[r2SCAN] LiBa2ReN4 (P21/m): static dielectric constant = 14
[r²SCAN and r²SCAN+rVV10] GaSiS3 (No. 162): static dielectric constant = 14
[r²SCAN and r²SCAN+rVV10] Ag2CdI4 (No. 121): static dielectric constant = 6
[r2SCAN] LiLa2HO3 (Immm): static dielectric constant = 33
[r2SCAN] KZnBe3F9 (No. 188): static dielectric constant = 5
[r2SCAN] Ga7S10 (R32): static dielectric constant = 9
[r2SCAN] CaGeS2 (No. 26): static dielectric constant = 29
[r²SCAN and r²SCAN+rVV10] RbAu3Se2 (No. 164): static dielectric constant = 9